| compound | symmetry | method | direct-transition absorption coefficient α(589 nm) [per μm] | maximum theoretical PV efficiency for a 0.5-micrometer-thick absorber (direct absorption only) [%] |
|---|---|---|---|---|
| Rh2MnS4 | Fd-3m | r²SCAN shifted to the HSE06 gap | 12 | 23.5 |
| CuCs2SbBr6 | Fm-3m | r²SCAN+rVV10 shifted to the HSE06 gap | 0.00 | 5.5 |
| U3PaCs4S12 | Im-3m | r²SCAN+rVV10 shifted to the HSE06 gap | 26 | 30.4 |
| Y4C3 | I-43d | r²SCAN shifted to the HSE06 gap | 15 | 33.0 |
| cubic silver oxide | Pn-3m | r²SCAN shifted to the HSE06 gap | 0.11 | 3.4 |
| pyrite-type CdS2 | Pa-3 | r²SCAN shifted to the HSE06 gap | 0.00 | 10.8 |
| NaBa2TcH6 | Fm-3m | r²SCAN shifted to the HSE06 gap | 0.00 | 9.0 |
| BaAuP | P213 | r²SCAN+rVV10 shifted to the HSE06 gap | 23 | 27.2 |
| ZrIrBi | F-43m | r²SCAN shifted to the HSE06 gap with spin–orbit coupling | 11 | 23.5 |
| antifluorite magnesium plumbide | - | r²SCAN shifted to the HSE06 gap | 33 | 1.5 |
| Cr4AlAgSe8 | F-43m | r²SCAN shifted to the HSE06 gap | 17 | 23.5 |
| Lu2CdSe4 | Fd-3m | r²SCAN+rVV10 shifted to the HSE06 gap | 1.2 | 21.1 |
| N2H8PtBr6 | Fm-3m | r²SCAN+rVV10 shifted to the HSE06 gap | 0.00 | 8.6 |
| cubic rubidium hexabromotellurate | - | r²SCAN+rVV10 shifted to the HSE06 gap | 0.00 | 6.7 |
| SnY2S4 | Fd-3m | r²SCAN+rVV10 shifted to the HSE06 gap | 21 | 20.7 |
| half-Heusler IrHfSb | F-43m | r²SCAN shifted to the HSE06 gap | 4.4 | 27.1 |
| manganese bismuth selenide | Fd-3m | r²SCAN+rVV10 shifted to the HSE06 gap | 0.00 | 13.0 |
| CrCaBa2O6 | Fm-3m | r²SCAN shifted to the HSE06 gap | 2.2 | 21.9 |
| copper(I) chloride-IV | - | r²SCAN shifted to the HSE06 gap | 0.00 | 15.0 |
| Cu7YO12 | Im-3 | r²SCAN shifted to the HSE06 gap | 10 | 19.2 |